Calculated properties

hybrid DFT (HSE06) gives wurtzite AlN with Ga on 4.17% of the cation sites and Gd on 4.17% of the cation sites (stress-free, one quasi-random Al44Ga2Gd2N48 cell, single domain) (remark: the same calculation in r2SCAN+rVV10 missed its lab check) a piezoelectric constant d33 of 5.8 pm/V, a piezoelectric constant d31 of -2.4 pm/V, a piezoelectric constant d15 of -3.1 pm/V and a piezoelectric constant d33,f of a clamped film (along c) of 4.26 pm/V.

DFT (LDA) predicts that polar orthorhombic (Pca21) HfO2 with Sr on 3.12% of the cation sites, compensating vacancies on 1.56% of the O sites and uncompensated vacancies on 1.56% of the O sites (stress-free, one quasi-random Hf31SrO62 cell, single domain, axis 1 the long one and 3 along the polarization as counted from fluorite) (remark: not checked against measurements) has a piezoelectric constant d33 of -3.1 pm/V, a piezoelectric constant d31 of -0.6 pm/V, a piezoelectric constant d32 of -2.2 pm/V, a piezoelectric constant d15 of -1.1 pm/V, a piezoelectric constant d24 of 7.6 pm/V and a piezoelectric constant d33,f of a clamped film (along c) of -4.15 pm/V.

DFT (LDA) predicts that wurtzite-structure ZnS with 33.3% of its cation sites occupied by Mg (stress-free, one quasi-random Zn32Mg16S48 cell, single domain) (remark: not checked against measurements) has a piezoelectric constant d33 of 5.0 pm/V, a piezoelectric constant d31 of -2.7 pm/V, a piezoelectric constant d15 of -6.7 pm/V and a piezoelectric constant d33,f of a clamped film (along c) of 2.93 pm/V.

r2SCAN+rVV10 gives Y- and W-codoped o-HfO2 (Pca2₁), Y at 6.25% and W at 3.12% of the cation sublattice (stress-free, one quasi-random Hf29Y2WO64 cell, single domain, axis 1 the long one and 3 along the polarization as counted from fluorite) (remark: not checked against measurements) a piezoelectric constant d33 of -2.2 pm/V, a piezoelectric constant d31 of -3.1 pm/V, a piezoelectric constant d32 of -1.9 pm/V, a piezoelectric constant d15 of -2.5 pm/V, a piezoelectric constant d24 of 6.9 pm/V and a piezoelectric constant d33,f of a clamped film (along c) of -3.73 pm/V.

DFT (r2SCAN) predicts that Y- and Mo-codoped o-ZrO2 (Pca2₁), Y at 6.25% and Mo at 3.12% of the cation sublattice (stress-free, one quasi-random Zr29Y2MoO64 cell, single domain, axis 1 the long one and 3 along the polarization as counted from fluorite) (remark: not checked against measurements) has a piezoelectric constant d33 of -2.7 pm/V, a piezoelectric constant d31 of -8.4 pm/V, a piezoelectric constant d32 of -3.6 pm/V, a piezoelectric constant d15 of -5.7 pm/V, a piezoelectric constant d24 of 8.4 pm/V and a piezoelectric constant d33,f of a clamped film (along c) of -5.62 pm/V.

hybrid DFT (HSE06) predicts that Hf0.75Zr0.25O2 (Pca2₁) doped with Ti at 3.12% of the cation sublattice (stress-free, one quasi-random Hf23Zr8TiO64 cell, single domain, axis 1 the long one and 3 along the polarization as counted from fluorite) (remark: not checked against measurements) has a piezoelectric constant d33 of -2.1 pm/V, a piezoelectric constant d31 of -6.4 pm/V, a piezoelectric constant d32 of -1.9 pm/V, a piezoelectric constant d15 of -5.7 pm/V, a piezoelectric constant d24 of 5.3 pm/V and a piezoelectric constant d33,f of a clamped film (along c) of -4.00 pm/V.

r2SCAN+rVV10 predicts that wz-GaN:Sr,Zr with 8.33% Sr and 8.33% Zr as percentages of all cation sites (stress-free, one quasi-random Ga40Sr4Zr4N48 cell, single domain) (remark: this method missed its lab check) has a piezoelectric constant d33 of 4.7 pm/V, a piezoelectric constant d31 of -2.2 pm/V, a piezoelectric constant d15 of -4.5 pm/V and a piezoelectric constant d33,f of a clamped film (along c) of 3.13 pm/V.

r2SCAN+rVV10 gives wurtzite ZnO with Ga on 12.5% of the cation sites and compensating vacancies on 6.25% of the cation sites (stress-free, one quasi-random Zn39Ga6O48 cell, single domain) (remark: this method missed its lab check) a piezoelectric constant d33 of 14.7 pm/V, a piezoelectric constant d31 of -6.4 pm/V, a piezoelectric constant d15 of -13.0 pm/V and a piezoelectric constant d33,f of a clamped film (along c) of 7.95 pm/V.